Calculated properties

Crystal	Symmetry	System	Method	Remark	Substitution energy E_sub [eV]
Ca2Ni3AgSb4	P-4m2	Au_Ag defect, 1 out of 4	OFR2	doubtful: it includes the strain energy of another functional's geometry	-0.22